* Mo2ZrS3Te3 (P3m1): rVV10 N(E) within ~0.2 eV of E_F 0.471 states/eV per atom, polycrystalline shear modulus in the Voigt-Reuss-Hill approximation 22.85 GPa, Hill Young's modulus E_H 57.74 GPa, single-crystal elastic constant C11 105.3 GPa, single-crystal elastic constant C12 21.60 GPa, single-crystal elastic constant C13 22.48 GPa
* MgCd₂Zn₂Se₅ (Imm2, No. 44): PET-OMat-S (machine-learned potential) lowest optical phonon frequency at Γ (imaginary shown as negative) 37.07 cm⁻¹, isotropic average of the lattice thermal conductivity tensor at 300 K 5.308 W/mK, isotropic average of the lattice thermal conductivity tensor at 300 K in the absence of isotopic disorder 5.433 W/mK
* ZrTa₂C₃ (Immm, No. 71): HSE06 ΔE_f -0.9 eV atom⁻¹
* ZrAuIn (F-43m, No. 216): r2SCAN VRH Poisson's ratio 0.297, polycrystalline longitudinal elastic wave velocity v_l 4.418 km/s, polycrystalline shear wave velocity 2.372 km/s, θ_D^el 279.0 K
* CoNiAg (I4mm, No. 107): BEEF-vdW N(E) within ~0.2 eV of E_F 0.992 states/eV per atom, Fermi velocity averaged over the Fermi surface 2.522 10⁵ m/s, spin polarisation near the Fermi level -67.97 %, max. atomic spin moment m_s 1.805 μB
* Ti₂Si₃C₅ (I-4m2, No. 119): PBEsol bulk modulus 198 GPa
* K3RbAg2Bi2 (Pm): LC-ωPBE θ_D^el 139.9 K
* Be₂GeTiP₄ (I-4, No. 82): PBEsol polycrystalline shear modulus in the Voigt-Reuss-Hill approximation 25.35 GPa, Hill Young's modulus E_H 69.21 GPa, single-crystal elastic constant C11 111.7 GPa, single-crystal elastic constant C12 71.16 GPa, single-crystal elastic constant C13 70.54 GPa
* rocksalt lead monoselenide, ε_biax = -0.5% in the (110) plane: DD-r2SCANH+SOC (remark: doubtful: the gap is so narrow that the bands may be crossed or inverted) calculated minimum direct energy gap 0.128 eV [observed: unstrained PbSe (rocksalt, Fm-3m): smallest direct gap = 0.29 eV (300 K, direct)]
* Mn₂CSb (P6₃/mmc, No. 194), cell parameters taken from Nb₂CSb: r2SCAN lowest optical phonon frequency at Γ (imaginary shown as negative) 23.88 cm⁻¹
* Sn₆S₂Se₃Te (C2/m, No. 12): PET-OMat-S (machine-learned potential) (remark: without LO-TO splitting) highest-frequency Γ mode without LO–TO splitting 182 cm⁻¹
* MnIr2Al3 (P4/mmm): r2SCAN+SOC N(E) within ~0.2 eV of E_F 0.311 states/eV per atom, max. atomic spin moment m_s 2.507 μB, largest orbital moment magnitude on any atom 0.044 μB